{"compound": "monoclinic SnPbGeTe3", "space_group": "Cc, No. 9", "method": "WC", "electron band mass [m0]": 0.17}
{"compound": "tetragonal MgZn2SSe2", "space_group": "I-4m2, No. 119", "method": "BEEF-vdW", "electron band mass [m0]": 0.16}